Simulation summary

LAK on r2SCAN geometries run on amorphous InGaZnO4 of low density (4.75 g/cm³), Zn atom (bonded to 4 O; 2.94 Å from the defect) at an O vacancy holding one H (charge -1; as H on metal; the missing O was bonded to 1 In and 2 Ga; nearest metals Ga at 1.6 Å, Ga at 1.8 Å, In at 2.3 Å, Zn at 3.2 Å and Zn at 3.2 Å) (remark: such values missed their lab check; a learned potential made the glass; metals trap two of the electrons, and in HSE06 such forms are almost never as stable as charge +1; the sign means little, as η is near 1) finished: zinc-67 quadrupolar coupling C_Q = 27.1 MHz